DFT results

Q: What does r²SCAN+rVV10 give for a free-standing Hf$_{0.5}$Zr$_{0.5}$O$_2$ slab (parent phase: polar orthorhombic Pca21, orientation: (100), cation layers: 6) (c as the polar axis, Hf and Zr alternating plane by plane, each face of the 26 Å² slab cell carrying 2 × (NH instead of O)) (remark: not checked against measurements)?
A: The average metal–nitrogen bond distance for N bonded to 4 cations at the positively poled surface is 2.17 Å, the average q$_{Bader}$ of N bound to 4 cations (P+ face) is -1.67 e, the mean metal–NH$_2$ distance for NH$_2$ bonded to 2 metal atoms at the positive polar face is 2.32 Å, the Bader charge averaged over NH$_2$ species bonded to 2 cations at the surface with positive bound charge is -0.67 e, the average metal–oxygen bond distance for O bonded to 2 cations at the positively poled surface is 2.02 Å and the average q$_{Bader}$ of O bound to 2 cations (P+ face) is -1.29 e.

Task: estimate the r²SCAN+rVV10 result for a free-standing HfO$_2$ slab (parent phase: polar orthorhombic Pca21, orientation: (011), cation layers: 8) (polar axis along c, N-for-O substitution on the positive face and H⁺ adsorption on the negative face, 1 of each per 37 Å² cell) (remark: not checked against measurements).
Answer: mean bond length of N bound to 4 cations (inside the film) 2.13 Å and mean Bader charge of N bound to 4 cations (inside the film) -1.63 e